a-InGaZnO4 (low density, 5.53 g/cc), O atom (neighbours Zn at 1.91 Å (which has 4 O), In at 2.05 Å (4 O), In at 2.25 Å (6 O), In at 2.52 Å (6 O)), pristine, quenched model 6, 1 eV broadening, energies calibrated against the measured ZnO peak by r2SCAN with half a core hole (remark: such values missed their lab check; a learned potential made the glass) → oxygen K-edge XAS onset (0.25 Mb cross-section threshold) 531.27 eV, centroid energy of the O K-edge absorption spectrum between 528 and 548 eV 538.64 eV, E_peak (O K-edge XAS, peak 1 of 5) 533.3 eV, E_peak (O K-edge XAS, 2nd of 5 peaks) 535.1 eV, O K-edge absorption peak energy (3rd of 5 peaks) 537.2 eV, photon energy of the 4th of 5 absorption maxima at the oxygen K edge 541.6 eV